Calculated properties

Calculations on trigonal MgZnSeS in P3m1 with r²SCAN yield an electron effective mass m* of 0.21 m_0.